Simulation summary

HSE06@PBE predicts that beta-Si$_{3}$N$_{4}$ has a calculated electronic band gap of 5.8 eV. In experiments on Si3N4 (amorphous), the band gap is 5.0 eV (stoichiometric).

SevenNet-0 (machine-learned potential) predicts that Y2O3 in R-3c has a total energy with respect to the Ia-3 structure of 49.72 meV per atom.